Simulation summary

crystal	symmetry	case	method	E<sub>f</sub> [eV/atom]
Cr<sub>5</sub>B<sub>4</sub>	P-4m2, No. 115	-	DFT (r2SCAN)	-0.4
AuTaO<sub>4</sub>	P4<sub>2</sub>/mcm, No. 132	-	DFT (r2SCAN)	-1.6
Y2Mn3P4	P63/mmc	-	r2SCAN+rVV10	-1.1
Hf<sub>6</sub>Si	I4/mcm, No. 140	no spin	DFT (r2SCAN)	-0.3
YNbF<sub>6</sub>	P3, No. 143	-	DFT (r2SCAN)	-3.7
Cs<sub>2</sub>Cu<sub>3</sub>SbF<sub>11</sub>	Cm, No. 8	-	r2SCAN+U	-2.3
ordered Ge<sub>0.625</sub>Si<sub>0.375</sub>O<sub>2</sub>	Cmmm, No. 65	-	DFT (r2SCAN)	-2.2
Cu<sub>3</sub>NiO<sub>5</sub>	P-1, No. 2	-	hybrid DFT (HSE06)	-0.7
MgGeTeO6	P312	-	r2SCAN+U+rVV10	-1.9
Pb2ZrO4	P42/mbc	no spin	r2SCAN+rVV10	-2.3
Cs<sub>2</sub>KNbSe<sub>4</sub>	P2<sub>1</sub>2<sub>1</sub>2<sub>1</sub>, No. 19	-	HSEsol	-1.3
Lu2RuO5	P212121	-	DFT (r2SCAN)	-2.8